First-principles data

tetragonal SnBa4S5 (I4/m) | r²SCAN | formation enthalpy: -2.00 eV atom⁻¹